monoclinic IrLa3Ca [C2, #5] by r2SCAN -> density of states at the Fermi level 0.96 per eV per atom
tetragonal CuK5O2S [P4/mmm, #123] by r2SCAN+rVV10 -> hole eff. mass (ab plane) 3.5 m₀, hole effective mass along the c axis 21 m₀
tetragonal Au5YLa4 [P4/mmm, #123] by r2SCAN -> density of states at the Fermi level 0.72 per eV per atom
rhombohedral Ti3ScMg2S8 [R-3m, #166] by HSE06 -> calculated electronic band gap 1.45 eV
In [Fm-3m] by r2SCAN -> n(In 5s) per atom summed over filled states 1.3, barycentre of the filled part of the In 5s band referenced to the Fermi energy -4.49 eV, n(In 5p) per atom summed over filled states 1.7, barycentre of the filled part of the In 5p band referenced to the Fermi energy -3.68 eV
orthorhombic CoY2Ge [Amm2, #38] by r2SCAN -> magnetic moment per atom 0.23 μB per atom
hexagonal GaMn6ZrGe5 [P-6m2, #187] by r2SCAN -> absolute value of eQV_zz/h at the manganese nucleus 42.6 MHz, highest nuclear quadrupole resonance frequency of manganese 12.1 MHz, EFG V_zz (Ga) -9.15 ×10²¹ V/m², (V_xx − V_yy)/V_zz at the Ga site 0.00, absolute value of eQV_zz/h at the gallium nucleus 37.8 MHz, highest nuclear quadrupole resonance frequency of gallium 18.9 MHz
tetragonal Lu2Ba3O5Se [P4/mmm, #123] by r2SCAN -> mean Ba Bader volume 24.8 Å^3, mean Lu Bader volume 12.5 Å^3, mean O Bader volume 15.3 Å^3, mean Se Bader volume 39.9 Å^3
monoclinic CaSr2I6 [C2/m, #12] by r2SCAN+rVV10 -> in-plane conduction-band effective mass 0.58 m₀, density-of-states mass of conduction electrons 1.2 m₀, N_c at 300 K 3.3e+19 cm^-3, spacing of the two lowest CBs 0.31 eV, m_h* 0.96 m₀, effective mass of holes within the layers 1.8 m₀
monoclinic SnSr2F8 [Cm, #8] by r2SCAN + SOC -> r2SCAN+SOC band gap 5.31 eV
tetragonal Ga3Rh4Ca2Ge [P-4m2, #115] by r2SCAN -> n(Rh 4d) per atom summed over filled states 8.5, barycentre of the filled part of the Rh 4d band referenced to the Fermi energy -2.47 eV, n(Ga 4s) per atom summed over filled states 1.3, barycentre of the filled part of the Ga 4s band referenced to the Fermi energy -6.85 eV, n(Ga 4p) per atom summed over filled states 2.2, barycentre of the filled part of the Ga 4p band referenced to the Fermi energy -3.00 eV
orthorhombic HfZnSr2Se5 [Cmc2_1, #36] by r2SCAN + SOC -> energy separation between the VBM and the split-off band 0.32 eV, spin-orbit-induced spin splitting in the valence band 0.00 meV, k-linear spin-splitting coefficient of the valence band 0.16 eV Å, spin-orbit-induced spin splitting in the conduction band 0.00 meV
monazite-type AmPO4 by r2SCAN shifted to the HSE06 gap -> index of refraction along b at a wavelength of 589 nm 1.84, RI at 589 nm (60° from the c axis) 1.86, principal refractive index at 589 nm (24° from a) 1.89
hexagonal MoLiCsO4 [P6_3, #173] by r2SCAN -> mean Cs Bader volume 36.1 Å^3, mean Li Bader volume 3.1 Å^3, mean Mo Bader volume 11.4 Å^3, mean O Bader volume 19.5 Å^3
SrNiPdGa5 [Imm2] by r2SCAN -> elastic shear modulus 43.6 GPa, modulus of elasticity 110 GPa, Poisson ratio 0.26, density ρ 6.93 g/cm3, inverse volume compressibility 77.4 GPa, A^U 0.19
YW2MoO8 [P2/c] by r2SCAN+U -> n(Y 4d) per atom summed over filled states 1.1, band center ε_4d − E_VBM of occupied Y states -4.97 eV, n(W 5d) per atom summed over filled states 3.2, band center ε_5d − E_VBM of occupied W states -5.02 eV, n(Mo 4d) per atom summed over filled states 4.0, band center ε_4d − E_VBM of occupied Mo states -3.20 eV